Computed values

We ran rev-vdW-DF2 on the process Mo(NH2)Cl4(a) → Mo(HCl)(NH)Cl3(a) on a β-Mo2N(001) slab terminated by Mo/N and found that its length of the breaking N-H bond in the transition state is 1.62 Å, its chlorine-hydrogen distance in the activated complex (bond being formed) is 1.41 Å, its modulus of the imaginary harmonic frequency of the transition structure on a rigid slab is 360 cm^-1, its Q_ads^TS (Bader, net) is -1.31 e and its ZPVE correction to the forward barrier height is -0.21 eV.

When the reaction NH2* + O* → NH* + OH* on Si-terminated Mo3Si(110) is calculated with rev-vdW-DF2, the length of the breaking N-H bond in the transition state is 2.19 Å, the hydrogen-oxygen distance in the activated complex (bond being formed) is 0.98 Å, the modulus of the imaginary harmonic frequency of the transition structure on a rigid slab is 100 cm^-1, the Q_ads^TS (Bader, net) is -2.03 e and the ZPVE correction to the forward barrier height is -0.07 eV.

We ran rev-vdW-DF2 on the reaction CHNH2* → CHNH* + H* on Si/Ti-terminated C54-TiSi2(131) (axes a < b < c) and found that its length of the breaking N-H bond in the transition state is 1.44 Å, its modulus of the imaginary harmonic frequency of the transition structure on a rigid slab is 1163 cm^-1, its Q_ads^TS (Bader, net) is -1.41 e and its ZPVE correction to the forward barrier height is -0.20 eV.

We ran rev-vdW-DF2 on CH3NH* → CH3N* + H* on Mo(111) and found that its length of the breaking N-H bond in the transition state is 1.50 Å, its modulus of the imaginary harmonic frequency of the transition structure on a rigid slab is 1347 cm^-1, its Q_ads^TS (Bader, net) is -0.91 e and its ZPVE correction to the forward barrier height is -0.22 eV.

We ran rev-vdW-DF2 on the IrSi(011) surface step from NH3* + O* to NH2* + OH* (terminating layer Si, crystal axes b < a < c) (remark: the saddle is mainly another motion than the bond's breaking) and found that its length of the breaking N-H bond in the transition state is 1.09 Å, its hydrogen-oxygen distance in the activated complex (bond being formed) is 1.61 Å, its modulus of the imaginary harmonic frequency of the transition structure on a rigid slab is 88 cm^-1 and its Q_ads^TS (Bader, net) is -1.35 e.

We ran rev-vdW-DF2 on the reaction CNH2* → CNH* + H* on Al-terminated γ-TiAl(110) and found that its length of the breaking N-H bond in the transition state is 1.33 Å, its modulus of the imaginary harmonic frequency of the transition structure on a rigid slab is 1201 cm^-1, its Q_ads^TS (Bader, net) is -2.10 e and its ZPVE correction to the forward barrier height is -0.19 eV.

When H transfer from adsorbed CH2NH to the Ni/Si-terminated NiSi(010) surface (unit cell with b < a < c) to give CH2N* and H* is calculated with rev-vdW-DF2, the length of the breaking N-H bond in the transition state is 1.49 Å, the modulus of the imaginary harmonic frequency of the transition structure on a rigid slab is 1509 cm^-1, the Q_ads^TS (Bader, net) is -1.50 e and the ZPVE correction to the forward barrier height is -0.22 eV.

When Me-amd* + N2H4* → HMe-amd* + NH2NH* on the Ru(0001) surface (HMe-amd: N,N'-dimethylacetamidine, Me-amd: N,N'-dimethylacetamidinate) is calculated with rev-vdW-DF2, the length of the breaking N-H bond in the transition state is 1.25 Å, the nitrogen-hydrogen distance in the activated complex (bond being formed) is 1.33 Å, the modulus of the imaginary harmonic frequency of the transition structure on a rigid slab is 1023 cm^-1, the Q_ads^TS (Bader, net) is -0.55 e and the ZPVE correction to the forward barrier height is -0.14 eV.